| formula | space group | case | method | remark | result |
|---|---|---|---|---|---|
| diamond cubic Si | Fd-3m | N on Si's site next to Se on Si's site, charge 0, spin 1/2, about C3v symmetry, nucleus: Se with 3 Si at 2.42 to 2.43 Å, part of the defect, 2.42 Å from the atom with the most spin | r2SCAN on HSE06 geometries | the cell is far too small for this state; sensitive to the k-mesh | spin-up minus spin-down electron count in the atom's Voronoi cell 0.022 electrons |
| amorphous indium gallium zinc oxide with an atomic ratio of In:Ga:Zn = 1:4:1 | - | Ga atom (bonded to 5 O; 3.65 Å from the defect) at an O vacancy with one H 2.0 Å away (charge -1; as H on metal; the missing O was bonded to 1 In and 2 Ga; the metals nearest to the vacant site are Ga at 1.5 Å, In at 1.6 Å, Ga at 2.3 Å, Ga at 3.3 Å and Zn at 3.6 Å) | r²SCAN | not checked against measurements; a learned potential made the glass; metals trap two of the electrons, and in HSE06 such forms are almost never as stable as charge +1; without the cell's charged background, about 0.2 eV higher per unit of positive charge; with the core hole its sign may differ | initial-state ΔBE(Ga 1s) vs. the Ga mean in the defect-free film 0.60 eV; initial-state chemical shift of the Ga 1s XPS binding energy from the same atom's defect-free value 0.02 eV |